First-principles data

Calculations on Li on Ge's site in α-quartz GeO2 (P3121) with DD-RSH-CAM yield a r_min(Li–O), charge state q = -1 of 1.76 Å, a Li dopant offset from the lattice site at q = -1 of 0.31 Å, a r_min(Li–O), charge state q = -2 of 1.81 Å, a Li dopant offset from the lattice site at q = -2 of 0.42 Å, a r_min(Li–O), charge state q = -3 of 1.87 Å and a Li dopant offset from the lattice site at q = -3 of 0.20 Å.